Crystal  Case  Method  Remark  Thermochemical threshold energy at 0 K [eV]
gas-phase dissociative ionization e⁻ + InCl2(StBu) → InCl2⁺ + StBu + 2 e⁻  -  ωB97M-V//ωB97X-D3(BJ)  not checked against measurements  11.03
dissociative electron attachment to gas-phase GeF2(NH2)2 yielding GeF(NH2)2⁻ + F  -  ωB97M-V//ωB97X-D3(BJ)  not checked against measurements  3.35
the gas-phase ion-pair formation e⁻ + TeOF2 → TeOF⁺ + F⁻ + e⁻  -  CCSD(T)//ωB97X-D3(BJ)  not checked against measurements  10.12
dissociative electron attachment to gas-phase ZrH2F yielding ZrH2⁻ + F  -  ωB97M-V//ωB97X-D3(BJ)  not checked against measurements  6.23
dissociative electron attachment to gas-phase NbF3Cl2 yielding F⁻ and NbF2Cl2  -  ωB97M-V//ωB97X-D3(BJ)  not checked against measurements  1.44
the gas-phase dissociative ionization e⁻ + Ni(C2Me2)(CO)3 → Ni(C2Me2)(CO)2⁺ + CO + 2 e⁻  C2Me2: 2-butyne  ωB97M-V//ωB97X-D3(BJ)  not checked against measurements; far from the other functionals; the double hybrid and the other functionals disagree  7.32
gas-phase dissociative ionization e⁻ + ScHEt2 → ScHEt⁺ + C2H5 + 2 e⁻  -  PBE0-D3(BJ)//ωB97X-D3(BJ)  not checked against measurements  8.63
gas-phase EI fragmentation pathway WOF2 + e⁻ → WOF + F⁺ + 2e⁻  -  B2GP-PLYP-D3(BJ)//ωB97X-D3(BJ)  not checked against measurements  23.57
the gas-phase dissociative electron attachment e⁻ + WF4Cl2 → WF3Cl2 + F⁻  -  ωB97M-V//ωB97X-D3(BJ)  not checked against measurements  0.89
the gas-phase dissociative electron attachment e⁻ + AlMe(vinyl) → AlMe + C2H3⁻  -  PBE0-D3(BJ)//ωB97X-D3(BJ)  not checked against measurements  1.79
GaH2⁺ formation from gas-phase GaH2I (e⁻ + GaH2I → GaH2⁺ + I + 2e⁻)  -  ωB97M-V//ωB97X-D3(BJ)  not checked against measurements  10.15
the gas-phase dissociative electron attachment e⁻ + Cr(acac) → Cr + acac⁻  acac: acetylacetonato  ωB97M-V//ωB97X-D3(BJ)  not checked against measurements  0.77